[r2SCAN+rVV10] HgS₂SeTl₄ (space group Ibam): bulk modulus B = 31 GPa
[DFT-r2SCAN] Gd₂ReRu₃ (space group P6₃/mmc): bulk modulus B = 176 GPa